Mg2Zn2SeTe3 [P-4m2]
functional: r2SCAN meta-GGA
cell volume per atom: 29 Å^3/atom